LaCu₂In, (110) slab, thickness ≈ 7 Å, Sc substituted for the outermost In | revPBE | density of states within about 0.2 eV of the Fermi level: 1.075 states/eV per atom
PdNiSi2 in Pmn21 | r²SCAN (remark: doubtful) | density of states within about 0.2 eV of the Fermi level: 0.242 states/eV per atom
cubic LiMg₂Ga in Fm3̄m | GGA-PBEsol | density of states within about 0.2 eV of the Fermi level: 0.248 states/eV per atom | mean Fermi velocity: 6.578 10⁵ m/s
monoclinic SnMoS₄ in Cm | LDA | density of states within about 0.2 eV of the Fermi level: 0.325 states/eV per atom
tetragonal Ni₂MnGa in I4/mmm | GGA-PBE | density of states within about 0.2 eV of the Fermi level: 0.476 states/eV per atom | mean Fermi velocity: 4.744 10⁵ m/s | spin polarisation near the Fermi level: -2.04 % | largest spin moment on one atom: 3.331 μB; vs lab value: Ni2MnGa (L2_1, Fm-3m): ordered moment = 2.74 μB (for Mn, extrapolated to 0 K by fit, polarised neutron scattering)
zeta-Nb₄C₃ (112̄0), 4.7 Å thick film | r²SCAN | density of states within about 0.2 eV of the Fermi level: 0.657 states/eV per atom
K (potassium), (001) slab, thickness ≈ 8 Å, Li substituted for the outermost K | PBE+SOC (remark: doubtful) | density of states within about 0.2 eV of the Fermi level: 0.930 states/eV per atom
hexagonal CaHgSb (101̄0) in P6̄2m, 6.9 Å thick film | GGA-PBEsol (remark: doubtful) | density of states within about 0.2 eV of the Fermi level: 0.461 states/eV per atom
ε-titanium hydride | LDA | density of states within about 0.2 eV of the Fermi level: 0.434 states/eV per atom
hexagonal Ag₃Ge (112̄0) in P6̄m2, 7.2 Å thick film | LDA (remark: doubtful) | density of states within about 0.2 eV of the Fermi level: 0.348 states/eV per atom
Heusler MnCo₂Sb | LDA (remark: doubtful) | density of states within about 0.2 eV of the Fermi level: 0.424 states/eV per atom | spin polarisation near the Fermi level: 5.58 %
tetragonal Zr₂TiN₃ (110) in I4/mmm, 9.0 Å thick film | GGA-PBE | density of states within about 0.2 eV of the Fermi level: 0.464 states/eV per atom
B2 AgCd (110), 9.4 Å thick film | LDA | density of states within about 0.2 eV of the Fermi level: 0.336 states/eV per atom
tetragonal SnCuO₂ in P4mm, freestanding sheet, 3 monolayers | PBE+D3(BJ)+U (remark: doubtful: the k-mesh, or the interpolation on it, may be too coarse) | density of states within about 0.2 eV of the Fermi level: 0.419 states/eV per atom
monoclinic TiSnS₄ in P2/m, freestanding sheet, 1-layer | LDA | density of states within about 0.2 eV of the Fermi level: 0.160 states/eV per atom
orthorhombic CoPt₂Ni in Pmmm | GGA-PBE | density of states within about 0.2 eV of the Fermi level: 1.154 states/eV per atom | mean Fermi velocity: 3.156 10⁵ m/s | spin polarisation near the Fermi level: -59.39 % | largest spin moment on one atom: 2.056 μB | shear modulus (Hill average): 103.7 GPa | Young's modulus (Hill average): 268.9 GPa
orthorhombic Ir₂NiSi₆ (100) in Immm, 7.8 Å thick film | LDA | density of states within about 0.2 eV of the Fermi level: 0.380 states/eV per atom
tetragonal YCu₂Ge₂ in I4/mmm | LDA | density of states within about 0.2 eV of the Fermi level: 0.228 states/eV per atom
cubic LiSc₂Pt (110) in Fm3̄m, 9.2 Å thick film | LDA | density of states within about 0.2 eV of the Fermi level: 1.031 states/eV per atom
PtPdSi2 in Pmn21 | revPBE | density of states within about 0.2 eV of the Fermi level: 0.254 states/eV per atom
AuAg₃, (0001) slab, approximately 7 Å thick | revPBE (remark: doubtful) | density of states within about 0.2 eV of the Fermi level: 0.463 states/eV per atom
AgCu2 in P-3m1, (10-10) surface, 11.7 Å film | LDA | density of states within about 0.2 eV of the Fermi level: 0.288 states/eV per atom
CrB-type niobium monoboride (001) in Cmcm, 7.9 Å thick film | GGA-PBE (remark: doubtful) | density of states within about 0.2 eV of the Fermi level: 0.295 states/eV per atom
orthorhombic CuAuTe (010) in Cmcm, 4.4 Å thick film | LDA | density of states within about 0.2 eV of the Fermi level: 0.243 states/eV per atom
Hg, (101) film, about 12 Å thick, with Cd for the outermost Hg | GGA-PBEsol | density of states within about 0.2 eV of the Fermi level: 0.306 states/eV per atom
monoclinic TiTaGeSi₃ (100) in C2, 4.2 Å thick film | AM05 | density of states within about 0.2 eV of the Fermi level: 0.443 states/eV per atom
tetragonal BaMgGe (100) in P4/nmm, 9.3 Å thick film | GGA-PBE | density of states within about 0.2 eV of the Fermi level: 0.281 states/eV per atom
AsP, (112̄0) slab, thickness ≈ 9 Å, Ge substituted for the outermost As | GGA-PBE | density of states within about 0.2 eV of the Fermi level: 0.507 states/eV per atom
orthorhombic TiAl₄ (001) in Immm, 7.0 Å thick film | WC | density of states within about 0.2 eV of the Fermi level: 1.016 states/eV per atom
tetragonal Co₂ZrSi₂ (100) in I4/mmm, 3.7 Å thick film | r²SCAN | density of states within about 0.2 eV of the Fermi level: 0.770 states/eV per atom
RhCuAl4 in I422, (100) surface, 12.1 Å film | GGA-PBE | density of states within about 0.2 eV of the Fermi level: 0.442 states/eV per atom
orthorhombic NiCuZn₂ in Pmmm | vdW-DF-C09 | density of states within about 0.2 eV of the Fermi level: 0.391 states/eV per atom | mean Fermi velocity: 6.738 10⁵ m/s